Computed values

According to DFT-PBE, NiMnThGe2 (I-4m2, No. 119) has a volume per atom of 17.8 Å³/atom.
At the DFT-PBEsol level, AlLu3O6 (R-3, No. 148) shows a mass per unit volume of 8.77 g cm⁻³.
At the DFT (r2SCAN) level, La2MgN (Cmcm) shows a mass per unit volume of 5.21 g cm⁻³, an E_coh per atom of 4.40 eV atom⁻¹ and a N(E_F) of 0.59 per eV per atom.
According to hybrid DFT (HSE06), FeTlS2 (C2/m, No. 12) has a computed E_gap of 2.18 eV.